DFT results

Within optB88-vdW//rev-vdW-DF2, the dissociation of adsorbed CH3OH into adsorbed CH2OH and H on the Ru(0001) surface precovered with 1.9 MeCp ligands per nm² (1.59 nm² of surface per periodic cell) (remark: the same calculation in rev-vdW-DF2 missed its lab check on clean surfaces' barriers; any barrier to entering the layer is left out) is found to have an ETS relative to the gas-phase reactant of 0.11 eV.
Within RPBE//rev-vdW-DF2, the reaction HCOOH* → HCOO* + H* on Mo(321) precovered with 9.0 CO per nm² (1.11 nm² cell) (remark: the layer has a lower arrangement that the search missed; the search may have missed a lower arrangement of the layer; any barrier to entering the layer is left out) is found to have an ETS relative to the gas-phase reactant of 1.02 eV.